Calculated properties

When coherently strained Pd on Au(110) is calculated with RPBE (remark: the same calculation in r2SCAN+rVV10 missed its lab check on wetting; this method wrongly makes the bulk metal magnetic), the formation energy per atom of monolayer 1 relative to the unstrained bulk metal (negative = wetting) is 0.15 eV, the ΔE per atom for adding monolayer 2 from unstrained bulk metal is 0.24 eV, the ΔE per atom for adding monolayer 3 from unstrained bulk metal is 0.03 eV and the energy per unit area to cover the bare substrate with one monolayer taken from the bulk metal is 0.19 J/m². When the gas-phase reaction Y(MeCp)3 → Y(MeCp)2 + MeCp is calculated with r2SCAN-D4//PBE0-D3(BJ) (remark: not checked against measurements), the BDE at 298 K is 367.0 kJ mol⁻¹. When the gas-phase reaction RhH(CO)2⁻ → RhH(CO)⁻ + CO is calculated with ωB97M-V//ωB97X-D3(BJ) (remark: not checked against measurements), the 0 K dissociation energy is 1.33 eV. When polar orthorhombic Hf0.75Zr0.25O2 (space group 29) with cation-site Ba at 3.12% and compensating O vacancies on 1.56% of the O sublattice (0 GPa, Hf23Zr8BaO63 quasirandom supercell, single configuration) is calculated with LDA (remark: not checked against measurements), the mean electronic dielectric constant is 5.23. We ran RPBE on r2SCAN geometries on Ru on Al's site at the top of the slip by 1/6[11-2] on (111) in cubic Al (aluminum) in Fm-3m, no. 225 (remark: not checked against measurements) and found that its E_seg at the site nearest the fault plane, negative for binding is 0.139 eV and its ΔE_seg (most favorable site near the fault, negative = segregation favored) is -0.052 eV. We ran r2SCAN+rVV10 on wurtzite Zn0.67Mg0.33O with 8.33% Be on the cation sublattice (0 GPa, Zn28Mg16Be4O48 quasirandom supercell, single configuration) and found that its mean BEC of O perpendicular to c is -1.96 e and its average cc component of the Born effective charge tensor of O is -2.02 e. When splitting of Ti(HBr)NBr* into TiNBr* + HBr* on the mixed nitrogen/titanium-terminated TiN(100) surface is calculated with harmonic transition-state theory on rev-vdW-DF2 (remark: this method missed its lab check on barriers; freeing the products takes more than this barrier; the barrier may be far too high, as the path may not begin at the reactant's lowest pose; only an estimate, as no saddle converged; a reactant or product has no intact minimum), the log10 of the rate constant of the forward reaction in s⁻¹ at 200 °C is 9.6, the log10 of the rate constant of the forward reaction in s⁻¹ at 300 °C is 10.1 and the log10 of the rate constant of the forward reaction in s⁻¹ at 400 °C is 10.5. We ran r2SCAN+rVV10 on a substrate-free Hf0.5Zr0.5O2 film 6 cation layers thick, cut parallel to the (101) plane of the tetragonal P42/nmc crystal (indexed on a 3.6 × 3.6 × 5.2 Å cell, Hf and Zr in alternate planes, bare, doped with 1 Ge for Hf per 45 Å² cell, dopants in the second cation layer) (remark: not checked against measurements) and found that its dopant solution energy (source: rutile GeO2, sink: monoclinic HfO2) is 0.186 eV per Ge and its change in vacuum-level discontinuity on dopant incorporation (surface near the dopants minus remote surface) is 0.10 eV. We ran GGA-PBEsol on a 6-atom Rh cluster on θ-TaN(0001) terminated by one monolayer of NH in the next N positions (lowest-energy 2D structure, lying flat) (remark: a lower flat form between the capping groups may have been missed; the program warned about an electronic state; an idealized termination; the flat form isn't level) and found that its minimum Rh-Rh interatomic distance in the cluster is 2.31 angstrom, its nearest-neighbor distance to a surface H atom is 2.00 angstrom, its Q_Bader of the cluster is -0.17 e, its cluster-projected net spin moment, Hirshfeld scheme is 4.1 Bohr magnetons and its binding energy of the cluster to the surface, relative to the free cluster in the same frozen geometry (positive if bound) is 1.35 eV. When substitutional Si on the As site (Si_{As}) in cubic boron arsenide in F-43m, no. 216 (q = -1, without phonon-carrier scattering) is calculated with r2SCAN + T-matrix and Boltzmann transport (remark: this method missed its lab check on dopants that give free carriers), the defect density threshold for 10% suppression of κph at T = 300 K is 1e+18 per cm³ and the defect density threshold for 50% suppression of κph at T = 300 K is 1.2e+19 per cm³. When the reaction N-H* + SiHCl3 → N-SiCl3* + H2 on non-crystalline Si3N4 with 4.3 surface NH2 and 4.3 surface NH per square nanometer (lateral cell area: 1.16 nm²) is calculated with ωB97M-V//r2SCAN+rVV10 (remark: r2SCAN+rVV10 missed its lab check on barriers; includes a surface proton's move; its edge-sharing tetrahedra may be unusually reactive; one patch of a glass that a learned potential made; other bonds change too; the slab has a lower form), the ΔE‡ (from the adsorbed state) is 1.09 eV. When the reaction Rh(CH2CHCHCH2)(Cp)* + O* → Rh(Cp)* + CH2CHCHCH2O* on Rh(111) is calculated with harmonic transition-state theory on RPBE//rev-vdW-DF2 (remark: DFT didn't follow the whole path), the log₁₀(k1/s⁻¹), forward step, per site with θ = 1 for each adsorbed reactant, T = 200 °C is -14.2, the log₁₀(k1/s⁻¹), forward step, per site with θ = 1 for each adsorbed reactant, T = 300 °C is -9.6, the log₁₀(k1/s⁻¹), forward step, per site with θ = 1 for each adsorbed reactant, T = 400 °C is -6.3 and the log10 of the reverse rate coefficient in s⁻¹ per surface site at 300 °C, for unit coverages of the reacting species is -11.7.